{"formula": "hexagonal Rb6HgS4", "sg": "P63mc", "xc": "r²SCAN+rVV10", "nearest neighbours (Hg–S) [Å]": 2.62, "nearest neighbours (Rb–S) [Å]": 3.24}
{"formula": "triclinic C11H10Cl2N2O4", "sg": "P-1", "xc": "r²SCAN + spin-orbit coupling", "valence spin splitting [meV]": 0.00, "valence spin splitting coefficient α [eV Å]": 0.00, "conduction spin splitting [meV]": 0.00, "conduction spin splitting coefficient α [eV Å]": 0.00}
{"formula": "orthorhombic Ba2Ge2Te5", "sg": "Pna21", "xc": "r²SCAN+rVV10", "electrons per atom (filled shells, Ba 5p)": 6.0, "band centre from the valence band top (filled shells, Ba 5p) [eV]": -13.12, "electrons per atom (filled shells, Ge 4s)": 1.4, "band centre from the valence band top (filled shells, Ge 4s) [eV]": -9.01, "electrons per atom (filled shells, Ge 4p)": 2.5, "electrons per atom (filled shells, Te 5s)": 1.8}
{"formula": "orthorhombic Sc6RhCu5", "sg": "Cmmm", "xc": "r2SCAN meta-GGA", "states at the Fermi level [per eV per atom]": 0.65}